amorphous phase of InGaZnO4 (3 K/ps quench), O atom (bonded to 2 In, 1 Ga and 1 Zn; 3.03 Å from the defect) at an O vacancy holding one H (charge -1; as H on metal; the missing O was bonded to 1 In, 1 Ga and 2 Zn; nearest metals Ga at 1.7 Å, Zn at 1.9 Å, In at 2.4 Å, Zn at 2.5 Å and Ga at 3.5 Å) / LAK on r2SCAN geometries (remark: such values missed their lab check; a learned potential made the glass; it may ionize in a larger cell; metals trap two of the electrons, and in HSE06 such forms are almost never as stable as charge +1) / electric quadrupole coupling constant C_Q of the O-17 nucleus -1.95 MHz
amorphous In-Ga-Zn oxide (In:Ga:Zn = 1:1:2), O atom (bonded to 1 In, 1 Ga and 1 Zn; to 1 In, 1 Ga and 2 Zn without the defect; 1.51 Å from the defect) at interstitial H (charge -1; as a hydroxyl; nearest metals Ga at 2.3 Å, Zn at 2.4 Å, Zn at 2.5 Å, Ga at 2.6 Å and In at 2.8 Å) / LAK on r2SCAN geometries (remark: such values missed their lab check; a learned potential made the glass; metals trap two of the electrons, and in HSE06 such forms are almost never as stable as charge +1; includes a lasting rearrangement of the glass; the sign means little, as η is near 1) / electric quadrupole coupling constant C_Q of the O-17 nucleus 2.25 MHz
amorphous InGaZnO_x (In/Ga/Zn molar ratio 2/1/1), O atom (bonded to 2 In, 1 Ga and 1 Zn; 2.53 Å from the defect) at an O vacancy (charge 0; the missing O was bonded to 3 In and 1 Ga; nearest metals In at 1.5 Å, In at 1.9 Å, Ga at 2.4 Å, In at 2.8 Å and Zn at 3.2 Å) / LAK on r2SCAN geometries (remark: such values missed their lab check; a learned potential made the glass; includes a lasting rearrangement of the glass) / electric quadrupole coupling constant C_Q of the O-17 nucleus -2.72 MHz
amorphous In-Ga-Zn oxide (In:Ga:Zn = 1:2:1), O atom (of a hydroxyl; neighbours Ga at 2.03 Å (which has 5 O), Ga at 2.05 Å (5 O), Zn at 2.22 Å (5 O); H at 0.981 Å; 0.98 Å from the defect) at interstitial H (charge +1; as a hydroxyl; nearest metals Ga at 2.4 Å, Ga at 2.4 Å, Zn at 2.4 Å, Ga at 2.7 Å and Zn at 2.9 Å) / HSE06 on r2SCAN geometries (remark: such values missed their lab check; a learned potential made the glass) / electric quadrupole coupling constant C_Q of the O-17 nucleus -5.17 MHz / quadrupolar asymmetry parameter ηQ 0.77
amorphous InGaZnO_x (In/Ga/Zn molar ratio 3/1/2), O atom (bonded to 3 In; 3.57 Å from the defect) at an O vacancy holding one H (charge -1; as H on metal; the missing O was bonded to 2 In and 1 Ga; nearest metals In at 2.0 Å, In at 2.3 Å, Ga at 2.4 Å, Ga at 3.0 Å and Zn at 3.5 Å) / r²SCAN (remark: such values missed their lab check; a learned potential made the glass; metals trap two of the electrons, and in HSE06 such forms are almost never as stable as charge +1) / electric quadrupole coupling constant C_Q of the O-17 nucleus 5.80 MHz / quadrupolar asymmetry parameter ηQ 0.32
amorphous Ga-Zn oxide (Ga:Zn = 5:1), O atom (bonded to 3 Ga and 1 Zn; 2.53 Å from the defect) at an O vacancy holding one H (charge +1; as H on metal; the missing O was bonded to 3 Ga; nearest metals Ga at 1.8 Å, Ga at 2.2 Å, Ga at 2.4 Å, Ga at 3.3 Å and Ga at 3.5 Å) / LAK on r2SCAN geometries (remark: such values missed their lab check; a learned potential made the glass) / electric quadrupole coupling constant C_Q of the O-17 nucleus 4.08 MHz
amorphous ternary oxide containing indium and zinc in a mole ratio of 1 to 3, O atom (bonded to 2 In and 3 Zn at 2.06 to 2.23 Å), sample 2, generated by quenching, no defect introduced / LAK on r2SCAN geometries (remark: such values missed their lab check; a learned potential made the glass) / electric quadrupole coupling constant C_Q of the O-17 nucleus -1.49 MHz
amorphous InGaZnO_x (In/Ga/Zn molar ratio 4/2/3), O atom (bonded to 2 In, 1 Ga and 1 Zn; 3.90 Å from the defect) at an O vacancy holding two H (charge 0; as two H on metals; the missing O was bonded to 3 In; nearest metals In at 1.9 Å, In at 2.2 Å, In at 2.3 Å, Zn at 2.9 Å and Zn at 3.2 Å) / LAK on r2SCAN geometries (remark: such values missed their lab check; a learned potential made the glass) / electric quadrupole coupling constant C_Q of the O-17 nucleus -2.90 MHz
amorphous InGaZnO_x (In/Ga/Zn molar ratio 1/3/6), O atom (bonded to 1 In, 1 Ga and 1 Zn; 3.67 Å from the defect) at interstitial H (charge -1; as a hydroxyl; nearest metals Ga at 2.3 Å, Zn at 2.4 Å, Zn at 2.5 Å, Zn at 2.6 Å and Zn at 2.6 Å) / r²SCAN (remark: such values missed their lab check; a learned potential made the glass; metals trap two of the electrons, and in HSE06 such forms are almost never as stable as charge +1; includes a lasting rearrangement of the glass) / electric quadrupole coupling constant C_Q of the O-17 nucleus 4.48 MHz / quadrupolar asymmetry parameter ηQ 0.38
amorphous InGaZnO_x (In/Ga/Zn molar ratio 1/1/4), O atom (bonded to 1 In, 1 Ga and 2 Zn; to 1 In, 1 Ga and 1 Zn without the defect; 3.53 Å from the defect) at interstitial H (charge -1; as a hydroxyl; nearest metals Ga at 2.5 Å, Zn at 2.7 Å, In at 2.8 Å, Ga at 3.4 Å and Zn at 3.6 Å) / r²SCAN (remark: such values missed their lab check; a learned potential made the glass; metals trap two of the electrons, and in HSE06 such forms are almost never as stable as charge +1; includes a lasting rearrangement of the glass; the sign means little, as η is near 1) / electric quadrupole coupling constant C_Q of the O-17 nucleus -2.64 MHz / quadrupolar asymmetry parameter ηQ 0.92
amorphous In-Ga-Zn oxide (In:Ga:Zn = 3:1:1), O atom (bonded to 2 In, 1 Ga and 1 Zn at 1.87 to 2.35 Å), defect-free, quenched sample 2 / r2SCAN with semicore states (remark: such values missed their lab check; a learned potential made the glass) / electric quadrupole coupling constant C_Q of the O-17 nucleus 2.72 MHz
amorphous InGaZnO_x (In/Ga/Zn molar ratio 3/2/1), O atom (bonded to 1 In and 2 Ga; 3.38 Å from the defect) at interstitial H (charge +1; as a hydroxyl; nearest metals In at 2.6 Å, Ga at 2.6 Å, In at 2.8 Å, In at 3.1 Å and In at 3.1 Å) / r²SCAN (remark: such values missed their lab check; a learned potential made the glass; includes a lasting rearrangement of the glass) / electric quadrupole coupling constant C_Q of the O-17 nucleus 6.06 MHz / quadrupolar asymmetry parameter ηQ 0.24
amorphous In-Ga oxide (In:Ga = 2:1), O atom (bonded to 4 In; 3.23 Å from the defect) at an O vacancy holding one H (charge -1; as H on metal; the missing O was bonded to 2 In and 1 Ga; nearest metals In at 1.8 Å, In at 2.2 Å, Ga at 2.9 Å, Ga at 3.2 Å and Ga at 3.2 Å) / LAK on r2SCAN geometries (remark: such values missed their lab check; a learned potential made the glass; it may ionize in a larger cell; metals trap two of the electrons, and in HSE06 such forms are almost never as stable as charge +1) / electric quadrupole coupling constant C_Q of the O-17 nucleus 1.83 MHz
amorphous InGaZnO_x (In/Ga/Zn molar ratio 5/1/6), O atom (bonded to 1 In, 1 Ga and 1 Zn; 2.92 Å from the defect) at an O vacancy holding one H (charge +1; as H on metal; the missing O was bonded to 2 In and 2 Zn; nearest metals Zn at 2.2 Å, In at 2.2 Å, Zn at 2.6 Å, Zn at 2.6 Å and In at 2.7 Å) / r²SCAN (remark: such values missed their lab check; a learned potential made the glass) / electric quadrupole coupling constant C_Q of the O-17 nucleus 5.04 MHz / quadrupolar asymmetry parameter ηQ 0.71
amorphous InGaZnO_x (In/Ga/Zn molar ratio 2/2/1), O atom (bonded to 1 In, 2 Ga and 1 Zn at 1.84 to 2.24 Å), sample 8, generated by quenching, no defect introduced / r²SCAN (remark: such values missed their lab check; a learned potential made the glass) / electric quadrupole coupling constant C_Q of the O-17 nucleus -3.05 MHz / quadrupolar asymmetry parameter ηQ 0.63
amorphous Ga2O3, O atom (bonded to 3 Ga; 2.91 Å from the defect) at an O vacancy holding one H (charge +1; as H on metal; the missing O was bonded to 3 Ga; nearest metals Ga at 1.9 Å, Ga at 2.2 Å, Ga at 2.3 Å, Ga at 3.3 Å and Ga at 3.7 Å) / HSE06 on r2SCAN geometries (remark: such values missed their lab check; a learned potential made the glass) / electric quadrupole coupling constant C_Q of the O-17 nucleus 6.41 MHz
amorphous InGaZnO_x (In/Ga/Zn molar ratio 2/1/3), O atom (bonded to 1 In, 1 Ga and 1 Zn; 3.67 Å from the defect) at an O vacancy (charge 0; the missing O was bonded to 2 In, 1 Ga and 1 Zn; nearest metals Ga at 1.7 Å, In at 2.1 Å, In at 2.4 Å, Zn at 2.7 Å and Zn at 2.9 Å) / LAK on r2SCAN geometries (remark: such values missed their lab check; a learned potential made the glass; it may ionize in a larger cell) / electric quadrupole coupling constant C_Q of the O-17 nucleus 3.69 MHz
amorphous form of In2O3, O atom (bonded to 4 In; 3.36 Å from the defect) at an O vacancy holding one H (charge +1; as H on metal; the missing O was bonded to 3 In; nearest metals In at 2.0 Å, In at 2.2 Å, In at 2.5 Å, In at 3.2 Å and In at 3.7 Å) / LAK on r2SCAN geometries (remark: such values missed their lab check; a learned potential made the glass) / electric quadrupole coupling constant C_Q of the O-17 nucleus -1.75 MHz
amorphous InGaZnO_x (In/Ga/Zn molar ratio 5/1/3), O atom (bonded to 3 In and 1 Zn at 1.97 to 2.31 Å), sample 3, generated by quenching, no defect introduced / r2SCAN with semicore states (remark: such values missed their lab check; a learned potential made the glass) / electric quadrupole coupling constant C_Q of the O-17 nucleus -1.71 MHz